First-principles data

r2SCAN+rVV10 gives P21/c ZrO₂ co-doped with 3.12% Al and 3.12% Ga on the cation sublattice, charge-compensated by vacancies on 1.56% of O sites (zero external stress, random alloy modelled by one Zr₃₀AlGaO₆₃ SQS) an average clamped static dielectric constant of 19.3, a minimum principal value of the static relative permittivity tensor at fixed strain of 16.2, an intermediate principal value of the clamped static dielectric tensor of 20.0 and a largest principal static relative permittivity ε^S of 21.7.
r2SCAN+rVV10//rev-vdW-DF2 gives solid Al(iPr-amd)2Cl (molecular crystal, space group C2/c, 2 formula units per primitive cell, hypothetical packing copied from the Ga analogue) (remark: the same calculation in rev-vdW-DF2 missed its lab check on differences between like compounds) an E_sub (no ZPE or thermal corrections) of 146.3 kJ mol⁻¹ and a heat of sublimation at 298 K (approximated as static energy − 2RT) of 141.3 kJ mol⁻¹.